Computed values

| compound | symmetry | system | functional | remark | result |
|---|---|---|---|---|---|
| C5H4C2H5 adsorbate layer on the rhodium (100) surface | - | supercell area of 1.82 nm² | rev-vdW-DF2 | a forced packing, past saturation; lies above a mixture of thinner and denser layers in rev-vdW-DF2 | work function of the adsorbate-covered surface at 3.3 per nm² 3.83 eV; mean atoms-in-molecules (Bader) net charge per adsorbate at 3.3 per square nanometre -0.29 e |
| amorphous Si52N56H16 (a model of Si-rich SiN:H at 13 at.% H concentration) | - | reaction Si-H + H2 → Si-H + H2 of one molecule with one Si-H bond, at one 1.49 Å bond picked as typical, with the attacked Si bonded to 1 H, 1 N and 2 Si, and the leaving H to 1 Si, before the molecule comes | r2SCAN+rVV10 | the glass is a bond-switching model | net Bader charge of the silicon atom under attack 1.41 e; net Bader charge on the departing H -0.66 e |
| monoclinic gallium sesquioxide | - | complex of Li on the Ga site and Zr on the Ga site, q = 0, S = 1/2, 4-fold and 6-fold coordinated Ga sites with mean O–Ga distances of 1.84 and 2.00 Å, approximate C1 symmetry | DD-PBE0 on HSE06 geometries | - | combined contribution of all gallium atoms to the net spin magnetisation -0.02 electrons; combined contribution of all lithium atoms to the net spin magnetisation 0.00 electrons; combined contribution of all oxygen atoms to the net spin magnetisation 1.02 electrons; combined contribution of all zirconium atoms to the net spin magnetisation 0.00 electrons |
| wurtzite gallium mononitride | - | complex of Li on the Ga site and Zn on the Ga site, net magnetization 1 μB (q = 0), 2 μB (q = -1), metastable geometry for q = -1 | DD-r2SCAN | from an extrapolated curve; such values missed their lab check | relaxation energy in charge state -1, from the equilibrium geometry of charge state 0 1.07 eV; electron–phonon coupling strength (Huang–Rhys factor) in charge state -1, from the geometry of charge state 0 34 |
| amorphous InZnO_x (In/Zn = 1/2) | - | O atom (bonded to 2 In and 2 Zn at 1.95 to 2.19 Å), quenched sample no. 4, free of defects | LAK on r2SCAN geometries | such values missed their lab check; a learned potential made the glass | ¹⁷O NMR quadrupolar coupling parameter C_Q 4.54 MHz |
| alpha-aluminum(III) oxide | R-3c | complex of Si on the Al site and the H interstitial, N↑ − N↓ equivalent to 0 μB at q = 0 and 1 μB at q = -1 | HISS | such values missed their lab check | 0 K emission peak width (FWHM) for capture of a VBM hole by the -1 charge state 0.88 eV |
| elementary step HCOOH* → HCO* + OH* over Ru(10-15) at an (EtCp) precoverage of 1.8 per nm² | - | supercell area of 1.69 nm² | rev-vdW-DF2 | this method missed its lab check on clean surfaces' barriers; the clean surface's cell may differ in width | change in apparent activation energy relative to the clean surface, both measured from the gas phase 0.08 eV |
| In-Ga-Zn oxide (amorphous, 5:1:6 metal atomic ratio) | - | Zn atom (bonded to 5 O; to 4 O without the defect; 3.49 Å from the defect) at an O vacancy holding one H (charge -1; as H on metal; the missing O was bonded to 1 In, 1 Ga and 2 Zn; nearest metals Ga at 1.5 Å, Zn at 1.9 Å, In at 2.0 Å, Zn at 2.7 Å and Zn at 2.8 Å) | r2SCAN | not checked against measurements; a learned potential made the glass; it may ionize in a larger cell; metals trap two of the electrons, and in HSE06 such forms are almost never as stable as charge +1; without the cell's charged background, about 0.2 eV higher per unit of positive charge; with the core hole its sign may differ | initial-state ΔBE(Zn 1s) vs. the Zn mean in the defect-free film -0.30 eV; defect-induced initial-state shift in the Zn 1s binding energy of the same atom -0.30 eV |